Simulation summary

PBE predicts that ordered Ca0.5Sr0.5TiO3 (space group Pmm2) has a longest center-to-vertex distance in the O coordination polyhedron of 1.969 Å.
PBE predicts that ordered In0.5Ga0.5P0.25Sb0.25As0.5 (space group C2) ([010] axis strained by +1.5%, remaining dimensions unchanged) has a calculated energy band gap of 0.00 eV.
PBE+D3(BJ) gives WVS4 (tungsten vanadium sulfide) (space group P-6m2) (+3% isotropic strain within the (10-10) plane) a unit-cell edge length c of 12.21 Å, a calculated density of 5.635 g/cm³, a mean distance to the closest neighbouring atom of 2.369 Å, a smallest first-neighbour distance of vanadium of 2.341 Å, a longest center-to-vertex distance in the V coordination polyhedron of 2.365 Å and an out-of-plane strain normal to (10-10) of -0.828 %.
PBE predicts that a two-dimensional structure of MgCuCl4 (magnesium copper chloride) has a work function of 6.45 eV.
PBE+D2 gives VAsCl (space group P3m1) a net magnetization of 0.07 Bohr magnetons per atom.
AM05 gives TiMoN2 (titanium molybdenum nitride) (space group P-3m1) (+0.5% isotropic strain within the (0001) plane) a ⟨v_F⟩ of 3.331 10⁵ m/s.
PBE+D3(BJ) predicts that ordered Mo0.5W0.5Se2 (space group P-3m1) (-1.2% strain applied along the [11-20] axis) has a mean atomic volume of 19.6 Å³/atom.
SevenNet-l3i5 (machine-learned potential) predicts that ScTaO4 (scandium tantalum oxide) (space group Cmmm) has a bulk modulus of 194 GPa.
r²SCAN predicts that Sr3HfTi2O9 (space group P4/mmm) (-0.8% biaxial strain in the (110) plane) has a unit cell dimension a of 3.989 Å, a unit-cell edge length c of 11.80 Å, a calculated density of 6.027 g/cm³, a mean distance to the closest neighbouring atom of 2.120 Å, a smallest first-neighbour distance of titanium of 1.909 Å and a longest center-to-vertex distance in the Ti coordination polyhedron of 1.994 Å.
PET-OMAD-S (machine-learned potential) predicts that Tl (space group P63/mmc) (-0.5% biaxial strain in the (0001) plane) has a strain energy per atom of 0.206 meV/atom and an average in-plane normal stress (+ tensile, − compressive) of -0.235 GPa.
SevenNet-l3i5 (machine-learned potential) gives ZnP4 (zinc phosphide) (space group P2_1/c) a formation energy of -0.12 eV per atom.
LAK predicts that Ti3Nb2C2N3 (space group Imm2) (-2.25% biaxial strain in the (001) plane) has a calculated energy band gap of 0.00 eV.
r²SCAN gives AlPO4 (space group I-4) (-2.25% isotropic strain within the (001) plane) a lowest optical phonon frequency at Γ (imaginary shown as negative) of 140.1 1/cm.
MACE-MPA-0 (machine-learned potential) gives Na6CTe (space group P-6m2) a mean atomic volume of 25.5 Å³/atom.
PBE gives CuAg7O4 (copper silver oxide) (space group R-3m) ((10-10)-plane biaxial strain: +2%, cell clamped out of plane) a strain energy per atom of 5.456 meV/atom and an average in-plane normal stress (+ tensile, − compressive) of 2.552 GPa.
PET-OMAD-S (machine-learned potential) predicts that Al2PAs (space group P-4m2) has a mean atomic volume of 21.6 Å³/atom.
LAK gives the Co-Ni-Cu compound CoNi2Cu (space group P2/m) a DOS near E_F (about ±0.2 eV) of 0.660 states/eV per atom, a ⟨v_F⟩ of 3.847 10⁵ m/s, an electron spin polarization in an energy window around E_F of -59.29 % and a maximum local spin moment of 1.976 Bohr magnetons.
PBEsol predicts that the Ru-Co-Sn compound RuCoSn2 (space group P6/mmm) (same cell size and shape as FeCoSn2) has a mean distance to the closest neighbouring atom of 2.560 Å and a mean bond length between the Ru site and its 10 nearest neighbours of 2.644 Å.
r²SCAN predicts that NaFeSn2O6 (sodium iron tin oxide) (space group C2/c) (-0.8% isotropic strain within the (001) plane) (remark: not the ground state; doubtful) has a direction-averaged hole mass m_h (harmonic mean) of 2.126 m_0.
PBE predicts that ordered In0.25Al0.75As (space group P-4m2) (same cell size and shape as GaAl3As4) has a mean distance to the closest neighbouring atom of 2.465 Å and a mean bond length between the In site and its 4 nearest neighbours of 2.595 Å.
SevenNet-0 (machine-learned potential) gives Cd2SeSO8 (space group Pm) ((001)-plane biaxial strain: +2%, cell clamped out of plane) a strain energy per atom of 4.292 meV/atom and an average in-plane normal stress (+ tensile, − compressive) of 2.384 GPa.
GW (G0W0 from PBE) predicts that AlOCl (space group Pmmn) has a calculated minimum direct band gap of 8.731 eV.
PBEsol predicts that the Ca-La compound Ca7La (space group P-6m2) ((0001)-plane biaxial strain: -3%, cell clamped out of plane) has a calculated energy band gap of 0.00 eV.
r²SCAN predicts that a two-dimensional structure of ZrS2 (zirconium sulfide) (both in-plane lattice constants changed by +2%) has a calculated energy band gap of 1.80 eV.
PBE gives a two-dimensional structure of InSe (indium selenide) (both in-plane lattice constants changed by -0.75%) an electron band mass of 0.18 m_0.
PBEsol gives Ti2BiAlO6 (titanium bismuth aluminum oxide) (space group P4/mmm) (at a pressure of 10 GPa) a mean atomic volume of 11.2 Å³/atom.
r²SCAN predicts that ordered W0.5Mo0.5N (space group Imm2) (+0.5% strain applied along the [100] axis) (remark: doubtful: the average over energy may be far from the value at the Fermi level itself, and can even change the other way) has a DOS near E_F (about ±0.2 eV) of 0.413 states/eV per atom.
HSE06 gives ordered MgS0.5Te0.5 (space group P3m1) a calculated minimum direct band gap of 2.388 eV.
PBE+U gives AgMn2BiO4 (space group P4/nmm) a formation energy of -1.41 eV per atom.
revPBE predicts that Ni3Ga (space group Pm-3m) has a DOS near E_F (about ±0.2 eV) of 0.950 states/eV per atom, a ⟨v_F⟩ of 2.328 10⁵ m/s, an electron spin polarization in an energy window around E_F of -34.44 % and a maximum local spin moment of 0.231 Bohr magnetons.
LDA gives cubic CsTlCl3 (space group Fm-3m) ([111] axis strained by +3%, remaining dimensions unchanged) a calculated energy band gap of 0.46 eV. Experiment gives unstrained CsTlCl3 (perovskite) an optical gap of 2.5 eV (approximate).
PBE+D3(BJ) predicts that LaAl2Ge2 (lanthanum aluminum germanide) (space group P-3m1) has a formation energy of -0.46 eV per atom.